SrBaKRbCl$_{6}$ (R3) was studied in PET-OMAD-S+D3(BJ) (machine-learned potential), where its V/N equals 33.4 Å³/atom.
Within LDA, PbNiRuCd (F$\bar{4}$3m) is found to have a V/N of 15.7 Å³/atom.
Al$_{3}$AuCa$_{3}$Si$_{2}$ (P$\bar{6}$2m) was studied in PBEsol, where its elastic stiffness c44 equals 71.13 GPa, its VRH Poisson's ratio equals 0.183, its longitudinal wave velocity of the polycrystalline aggregate equals 6.008 km s⁻¹, its isotropic aggregate V$_{S}$ equals 3.740 km s⁻¹ and its θ$_{D}$^el equals 453.4 K.
Within mBEEF, Pd$_{2}$VLi (P4/mmm) is found to have a formation energy per atom of -0.40 eV per atom.
Within r2SCAN, Cd6TiO8 (Fm-3m) is found to have an electron band mass of 0.23 m0.
BeAg2TiSe4 (I-42m) (in the BeAg2TiS4 lattice) was studied in PBEsol (remark: without LO-TO splitting), where its ω$_{max}$(Γ) equals 564 1/cm.
Within r2SCAN, Pb2Zn2S3Te (P3m1) (remark: without LO-TO splitting) is found to have an ω$_{max}$(Γ) of 298 1/cm.
Within optB86b-vdW, InAg$_{2}$Ni (I4/mmm) (constrained to the AuAg$_{2}$In lattice) is found to have a N(E) within ~0.2 eV of E$_{F}$ of 0.529 states/eV per atom and a maximum local spin moment of 0.000 μ_B.
Within PET-OMat-S (machine-learned potential), Sc$_{4}$CdC$_{2}$S (P$\bar{6}$m2) (remark: without LO-TO splitting) is found to have an ω$_{max}$(Γ) of 511 1/cm.
half-Heusler CaLiP was studied in PBEsol, where its G$_{Hill}$ equals 20.18 GPa, its modulus of elasticity (Hill average) equals 52.52 GPa, its elastic stiffness c11 equals 87.22 GPa, its elastic stiffness c12 equals 22.53 GPa and its elastic stiffness c44 equals 14.57 GPa.
HfGeS$_{2}$ (R$\bar{3}$m) was studied in SOGGA, where its V/N equals 20.7 Å³/atom.
Li4SrSb2 (R-3m) was studied in rev-vdW-DF2 (remark: without LO-TO splitting), where its ω$_{max}$(Γ) equals 388 1/cm.